r²SCAN gives an O vacancy near the interface of monoclinic HfO2(001) on amorphous SiO2 (2.2 Å into the amorphous SiO2 from interface 1, total charge 0, reaction: Si-Si + H2 → Si-H + H-Si) (remark: one path at one site in one model; an end point may not be fully relaxed; may include a change elsewhere in the stack; the path dips below its end; not checked against measurements) a ΔE_FS vs. neutral site + H₂(g) of -0.61 eV.